Calculations on a Si vacancy near the interface of nitrided SiO2 on the polar faces of 4H-SiC (0.6 Å into the 4H-SiC from interface 1, the Si face, (0001), of 4H-SiC against nitrided SiO2, at a site bonded to 3 C + 1 N) with DFT-r2SCAN (remark: one site in one model; a metastable level in HSE06; the defect moves or rebonds away from this site; a broken-symmetry spin state; the same calculation in HSE06 missed its lab check) yield a trap energy ET − EV for the +1/-1 transition, with EV of 4H-SiC of 1.40 eV and a trap energy ET − EV for the 0/-1 transition, with EV of 4H-SiC of 1.34 eV.